DFT-HSE06 run on Zr2Pt2GaSb (I-42d), Sb vacancy finished: charge-state transition level (2-/3-) referenced to the VBM = 1.30 eV, charge-state transition level (2-/3-) under the CBM = 0.11 eV